the reaction Ru(C6H6)* + O* → Ru* + cyclo[CH(O)CHCHCHCHCH]* on Ru(10-11) was studied in harmonic transition-state theory on RPBE//rev-vdW-DF2 (remark: an adsorbate's ring lies on the surface, and has nearly left its metal; the saddle is only one stage's, and another may be higher; DFT didn't follow the whole path), where its log10 of the forward rate constant in site⁻¹ s⁻¹ at 200 °C and unit coverages equals -9.3, its log10 of the forward rate constant in site⁻¹ s⁻¹ at 300 °C and unit coverages equals -5.3 and its log10 of the forward rate constant in site⁻¹ s⁻¹ at 400 °C and unit coverages equals -2.5.
Within harmonic transition-state theory on RPBE//rev-vdW-DF2, CH3CH2I* dissociating to CH3CHI* + H* on Ir(111) at 2.5 Me-amd/nm² (1.61 nm² cell, Me-amd: N,N'-dimethylacetamidinate) (remark: the reactant is unbound in this method, so this means little) is found to have a base-10 logarithm of the forward reaction rate constant in s⁻¹ at 200 °C of -5.7, a base-10 logarithm of the forward reaction rate constant in s⁻¹ at 300 °C of -2.6 and a base-10 logarithm of the forward reaction rate constant in s⁻¹ at 400 °C of -0.4.